First-principles data

formula	symmetry	functional	refractive index at long wavelengths	electronic permittivity	refractive index at 589 nm	birefringence at long wavelengths	birefringence at 589 nm	Abbe number
C10H9N3	P-1	r2SCAN+rVV10 shifted to the HSE06 gap	1.84	3.40	1.93	0.640	0.775	11
Ba4CoTi2O10	Cmce	r2SCAN+U shifted to the HSE06 gap	2.12	4.49	2.20	0.071	0.092	17